| compound | system | functional | total spin population on the Cl atoms [electrons] | total spin population on the O atoms [electrons] | total spin population on the Y atoms [electrons] | total spin population on the Zr atoms [electrons] |
|---|---|---|---|---|---|---|
| monoclinic zirconium oxide | zirconium-site yttrium complexed with oxygen-site chlorine, net charge -1, electron spin 1/2, host O site with 3 bonds to Zr averaging 2.09 Å, symmetry close to C1 | DD-PBE0 on HSE06 geometries | 0.01 | 0.28 | 0.00 | 0.70 |